Calculated properties

1. Al$_3$Zn$_6$Sr$_3$SiGe$_2$ in C2: DFT-r2SCAN density of states within about 0.4 eV of the Fermi level 0.223 states/eV per atom
2. Pt$_2$S$_2$SeTe in P2$_1$/m, at p = 1 GPa: DFT (LDA) density of states within about 0.4 eV of the Fermi level 0.275 states/eV per atom
3. Sc$_6$AsP$_2$Sb$_3$ in C2/m, ε$_{biax}$ = -0.5% in the (010) plane: DFT-HSE06 density of states within about 0.4 eV of the Fermi level 0.143 states/eV per atom, energy relative to the unstrained cell 0.569 meV/atom, mean in-plane stress, positive in tension -0.837 GPa
4. 4Hb-TaSe2 in P63/mmc, -2.4% uniaxial strain along [11-20]: vdW-DF2 density of states within about 0.4 eV of the Fermi level 0.570 states/eV per atom
5. ScCrB$_4$ (scandium chromium boride) in Cmmm: revTPSS density of states within about 0.4 eV of the Fermi level 0.232 states/eV per atom
6. intermetallic FePt$_6$Ni in P4/mmm, ε$_{biax}$ = +4.5% in the (001) plane: HLE17 density of states within about 0.4 eV of the Fermi level 1.173 states/eV per atom, spin polarisation near the Fermi level -24.23 %, largest spin moment on one atom 3.399 μB
7. ZrNb$_2$MoS$_8$ (zirconium niobium molybdenum sulfide) in P3m1: r²SCAN+D3(BJ) density of states within about 0.4 eV of the Fermi level 0.415 states/eV per atom
8. NbHfPt$_2$S$_8$ (niobium hafnium platinum sulfide) in C2/m: DFT-HSE06 density of states within about 0.4 eV of the Fermi level 0.182 states/eV per atom